We ran r2SCAN + Boltzmann transport with a constant relaxation time on orthorhombic LuB2C in Pbam (crystal structure from r2SCAN, cell edges c, a, b in order of increasing length) (remark: this method missed its lab check on Hall coefficients for a constant mean free path; so anisotropic that a polycrystal's value can lie far from the mean) and found that its ordinary low-field Hall coefficient RH for B ∥ a at 295 K (negative for electrons) is -0.671 ×10⁻¹⁰ m³/C, its ordinary low-field Hall coefficient RH for B ∥ b at 295 K (negative for electrons) is 2.16 ×10⁻¹⁰ m³/C, its low-field ordinary Hall coeff. (295 K, B ∥ c, n-type negative) is 3.53 ×10⁻¹⁰ m³/C and its orientationally averaged weak-field ordinary Hall coefficient at 295 K is 1.68 ×10⁻¹⁰ m³/C. We ran r2SCAN+SOC + Boltzmann transport with a constant relaxation time on orthorhombic BaCu2P4 in Fddd (r2SCAN-optimized geometry with lattice parameters a < b < c) (remark: the same calculation in r2SCAN missed its lab check on Hall coefficients for a constant mean free path) and found that its ordinary low-field Hall coefficient RH for B ∥ a at 295 K (negative for electrons) is -13.0 ×10⁻¹⁰ m³/C, its ordinary low-field Hall coefficient RH for B ∥ b at 295 K (negative for electrons) is 8.61 ×10⁻¹⁰ m³/C, its low-field ordinary Hall coeff. (295 K, B ∥ c, n-type negative) is 4.55 ×10⁻¹⁰ m³/C and its orientationally averaged weak-field ordinary Hall coefficient at 295 K is 0.053 ×10⁻¹⁰ m³/C. When NiAs-type CuSn in P63/mmc (r2SCAN-optimized geometry) is calculated with HSE06 + Boltzmann transport with a constant mean free path (remark: the same calculation in r2SCAN missed its lab check), the ordinary low-field Hall coefficient RH for B ∥ a at 295 K (negative for electrons) is -0.415 ×10⁻¹⁰ m³/C, the low-field ordinary Hall coeff. (295 K, B ∥ c, n-type negative) is -0.921 ×10⁻¹⁰ m³/C and the orientationally averaged weak-field ordinary Hall coefficient at 295 K is -0.584 ×10⁻¹⁰ m³/C. We ran r2SCAN+SOC + Boltzmann transport with a constant relaxation time on orthorhombic YOsB2 in Pnma (r2SCAN cell and atomic positions, with c > a > b) (remark: the same calculation in r2SCAN missed its lab check on Hall coefficients for a constant mean free path; a component's sign depends on the scattering that is assumed) and found that its ordinary low-field Hall coefficient RH for B ∥ a at 295 K (negative for electrons) is -2.01 ×10⁻¹⁰ m³/C, its ordinary low-field Hall coefficient RH for B ∥ b at 295 K (negative for electrons) is -4.87 ×10⁻¹⁰ m³/C, its low-field ordinary Hall coeff. (295 K, B ∥ c, n-type negative) is -25.5 ×10⁻¹⁰ m³/C and its orientationally averaged weak-field ordinary Hall coefficient at 295 K is -10.8 ×10⁻¹⁰ m³/C. We ran PBEsol + Boltzmann transport with a constant relaxation time on orthorhombic HfWSi in Pnma (r2SCAN cell and atomic positions, with c > a > b) (remark: the same calculation in r2SCAN missed its lab check on Hall coefficients for a constant mean free path; a component's sign depends on the scattering that is assumed) and found that its ordinary low-field Hall coefficient RH for B ∥ a at 295 K (negative for electrons) is -1.57 ×10⁻¹⁰ m³/C, its ordinary low-field Hall coefficient RH for B ∥ b at 295 K (negative for electrons) is -5.95 ×10⁻¹⁰ m³/C, its low-field ordinary Hall coeff. (295 K, B ∥ c, n-type negative) is -1.08 ×10⁻¹⁰ m³/C and its orientationally averaged weak-field ordinary Hall coefficient at 295 K is -2.87 ×10⁻¹⁰ m³/C. When hexagonal ZrCuGa in P63/mmc (r2SCAN-optimized geometry) is calculated with PBEsol + Boltzmann transport with a constant relaxation time (remark: the same calculation in r2SCAN missed its lab check on Hall coefficients for a constant mean free path; the lattice has imaginary phonons at 295 K in one or more functionals), the ordinary low-field Hall coefficient RH for B ∥ a at 295 K (negative for electrons) is 0.341 ×10⁻¹⁰ m³/C, the low-field ordinary Hall coeff. (295 K, B ∥ c, n-type negative) is 5.86 ×10⁻¹⁰ m³/C and the orientationally averaged weak-field ordinary Hall coefficient at 295 K is 2.18 ×10⁻¹⁰ m³/C. When tetragonal Y2Pd2In in P4/mbm (r2SCAN-optimized geometry) is calculated with LAK + Boltzmann transport with a constant mean free path (remark: the same calculation in r2SCAN missed its lab check; a component's sign depends on the scattering that is assumed), the ordinary low-field Hall coefficient RH for B ∥ a at 295 K (negative for electrons) is 1.95 ×10⁻¹⁰ m³/C, the low-field ordinary Hall coeff. (295 K, B ∥ c, n-type negative) is -7.55 ×10⁻¹⁰ m³/C and the orientationally averaged weak-field ordinary Hall coefficient at 295 K is -1.22 ×10⁻¹⁰ m³/C. We ran LAK + Boltzmann transport with a constant mean free path on hexagonal La3MgBi5 in P63/mcm (r2SCAN-optimized geometry) (remark: the same calculation in r2SCAN missed its lab check; without dispersion, so weakly bound layers or chains may lie too far apart; a component's sign depends on the scattering that is assumed) and found that its ordinary low-field Hall coefficient RH for B ∥ a at 295 K (negative for electrons) is -3.73 ×10⁻¹⁰ m³/C, its low-field ordinary Hall coeff. (295 K, B ∥ c, n-type negative) is 15.8 ×10⁻¹⁰ m³/C and its orientationally averaged weak-field ordinary Hall coefficient at 295 K is 2.79 ×10⁻¹⁰ m³/C. When Heusler Rh2CuSn in Fm-3m (r2SCAN structure) is calculated with LAK + Boltzmann transport with a constant mean free path (remark: the same calculation in r2SCAN missed its lab check), the ordinary RH (295 K, B → 0) is 4.23 ×10⁻¹⁰ m³/C. We ran LAK + Boltzmann transport with a constant relaxation time on orthorhombic dinickel silicide (r2SCAN cell and atomic positions, with c > a > b) (remark: the same calculation in r2SCAN missed its lab check on Hall coefficients for a constant mean free path; the mean Hall coefficient's sign depends on the scattering that is assumed) and found that its ordinary low-field Hall coefficient RH for B ∥ a at 295 K (negative for electrons) is 0.599 ×10⁻¹⁰ m³/C, its ordinary low-field Hall coefficient RH for B ∥ b at 295 K (negative for electrons) is -2.41 ×10⁻¹⁰ m³/C, its low-field ordinary Hall coeff. (295 K, B ∥ c, n-type negative) is 3.01 ×10⁻¹⁰ m³/C and its orientationally averaged weak-field ordinary Hall coefficient at 295 K is 0.400 ×10⁻¹⁰ m³/C. When orthorhombic LaNiSi2 in Cmcm (crystal structure from r2SCAN, cell edges c, a, b in order of increasing length) is calculated with HSE06 + Boltzmann transport with a constant relaxation time (remark: the same calculation in r2SCAN missed its lab check on Hall coefficients for a constant mean free path; so anisotropic that a polycrystal's value can lie far from the mean), the ordinary low-field Hall coefficient RH for B ∥ a at 295 K (negative for electrons) is 3.46 ×10⁻¹⁰ m³/C, the ordinary low-field Hall coefficient RH for B ∥ b at 295 K (negative for electrons) is 0.180 ×10⁻¹⁰ m³/C, the low-field ordinary Hall coeff. (295 K, B ∥ c, n-type negative) is 3.21 ×10⁻¹⁰ m³/C and the orientationally averaged weak-field ordinary Hall coefficient at 295 K is 2.28 ×10⁻¹⁰ m³/C. We ran r2SCAN+SOC + Boltzmann transport with a constant relaxation time on hexagonal Hf3Al3C5 in P63/mmc (r2SCAN-optimized geometry) (remark: the same calculation in r2SCAN missed its lab check on Hall coefficients for a constant mean free path; so anisotropic that a polycrystal's value can lie far from the mean; numerically unsure, as it hardly conducts in one direction) and found that its ordinary low-field Hall coefficient RH for B ∥ a at 295 K (negative for electrons) is -6.54 ×10⁻¹⁰ m³/C, its low-field ordinary Hall coeff. (295 K, B ∥ c, n-type negative) is -5.16 ×10⁻¹⁰ m³/C and its orientationally averaged weak-field ordinary Hall coefficient at 295 K is -6.08 ×10⁻¹⁰ m³/C. We ran PBEsol + Boltzmann transport with a constant relaxation time on beta-IrSn4 (r2SCAN-optimized geometry) (remark: the same calculation in r2SCAN missed its lab check on Hall coefficients for a constant mean free path) and found that its ordinary low-field Hall coefficient RH for B ∥ a at 295 K (negative for electrons) is 7.38 ×10⁻¹⁰ m³/C, its low-field ordinary Hall coeff. (295 K, B ∥ c, n-type negative) is 7.43 ×10⁻¹⁰ m³/C and its orientationally averaged weak-field ordinary Hall coefficient at 295 K is 7.39 ×10⁻¹⁰ m³/C. We ran r2SCAN+SOC + Boltzmann transport with a constant mean free path on D019 Al3Y in P63/mmc (r2SCAN-optimized geometry) (remark: the same calculation in r2SCAN missed its lab check; so anisotropic that a polycrystal's value can lie far from the mean) and found that its ordinary low-field Hall coefficient RH for B ∥ a at 295 K (negative for electrons) is 2.51 ×10⁻¹⁰ m³/C, its low-field ordinary Hall coeff. (295 K, B ∥ c, n-type negative) is 0.108 ×10⁻¹⁰ m³/C and its orientationally averaged weak-field ordinary Hall coefficient at 295 K is 1.71 ×10⁻¹⁰ m³/C. We ran PBEsol + Boltzmann transport with a constant relaxation time on Pt3Al in I4/mcm (r2SCAN structure) (remark: the same calculation in r2SCAN missed its lab check on Hall coefficients for a constant mean free path; the lattice has imaginary phonons at 295 K in one or more functionals; the mean Hall coefficient's sign depends on the scattering that is assumed) and found that its ordinary low-field Hall coefficient RH for B ∥ a at 295 K (negative for electrons) is 0.270 ×10⁻¹⁰ m³/C, its low-field ordinary Hall coeff. (295 K, B ∥ c, n-type negative) is 2.25 ×10⁻¹⁰ m³/C and its orientationally averaged weak-field ordinary Hall coefficient at 295 K is 0.932 ×10⁻¹⁰ m³/C. When tetragonal BaAu2Sn2 in P4/nmm (r2SCAN-optimized geometry) is calculated with HSE06 + Boltzmann transport with a constant mean free path (remark: the same calculation in r2SCAN missed its lab check; so anisotropic that a polycrystal's value can lie far from the mean), the ordinary low-field Hall coefficient RH for B ∥ a at 295 K (negative for electrons) is 3.99 ×10⁻¹⁰ m³/C, the low-field ordinary Hall coeff. (295 K, B ∥ c, n-type negative) is -1.75 ×10⁻¹⁰ m³/C and the orientationally averaged weak-field ordinary Hall coefficient at 295 K is 2.08 ×10⁻¹⁰ m³/C.